Computed values

When rhombohedral In3Sn2PbSb3 (space group R3) is calculated with MACE-MPA-0 (machine-learned potential), the B_0 is 28 GPa.
When LaFeNiSi2 (space group I-4m2) is calculated with HSE06 hybrid DFT, the B_0 is 128 GPa.
When MgZrGa6 (space group P4/mmm) is calculated with MACE-MPA-0 (machine-learned potential), the B_0 is 74 GPa.
When monoclinic CaLaAgS3 (space group P21/m) is calculated with PET-OMat-S (machine-learned potential), the B_0 is 54 GPa.
When tetragonal PdInSb (space group P4/nmm) is calculated with MACE-MPA-0 (machine-learned potential), the B_0 is 67 GPa.
We ran DFT (PBEsol) on TaNb3CN3 (space group P4mm) and found that its B_0 is 330 GPa.
We ran PET-OMAD-S (machine-learned potential) on tetragonal CdHg4Te5 (space group I-4) and found that its B_0 is 38 GPa.
We ran DFT (PBEsol) on monoclinic SrCaO4 (space group P2/c) and found that its B_0 is 86 GPa.
We ran HSE06 hybrid DFT on orthorhombic Mg2Pd2Al (space group Immm) and found that its B_0 is 87 GPa.
We ran PET-OMAD-S (machine-learned potential) on orthorhombic MgCa2S3 (space group Immm) and found that its B_0 is 62 GPa.
When Ba3La4O9 (space group R32) is calculated with DFT (PBEsol), the B_0 is 96 GPa.
We ran DFT (PBEsol) on orthorhombic Ba2Sr2O3 (space group Cmm2) and found that its B_0 is 39 GPa.
We ran PET-OMat-S (machine-learned potential) on Rb2Ca2PAs (space group P4mm) and found that its B_0 is 21 GPa.
When rhombohedral Ba2AuAs (space group R-3m) is calculated with DFT (PBEsol), the B_0 is 28 GPa.
We ran rVV10 on monoclinic Hf2ZrSSe5 (space group Cm) and found that its B_0 is 36 GPa.
We ran DFT (PBEsol) on tetragonal SrZrNi2 (space group P4/mmm) and found that its B_0 is 75 GPa.
When rhombohedral AuScS2 (space group R-3m) is calculated with DFT (PBEsol), the B_0 is 70 GPa.
When Sc3VP4 (space group P3m1) is calculated with r2SCAN meta-GGA, the B_0 is 115 GPa.
We ran PET-OMat-S (machine-learned potential) on Mg2Cd2Sn2Se5S (space group Cm) and found that its B_0 is 55 GPa.
We ran DFT (PBEsol) on orthorhombic SrAg2SnGe (space group Imm2) and found that its B_0 is 66 GPa.
We ran PET-MAD-S 1.6 (machine-learned potential) on trigonal SrZn2Bi2 (space group P-3m1) and found that its B_0 is 38 GPa.
When tetragonal Li2TlSbO4 (space group I-42m) is calculated with DFT (PBEsol), the B_0 is 54 GPa.
When SrCaGe (space group F-43m) is calculated with DFT-LDA, the B_0 is 36 GPa.
We ran PET-MAD-S 1.6 (machine-learned potential) on V2ZnCu (space group P4mm) and found that its B_0 is 145 GPa.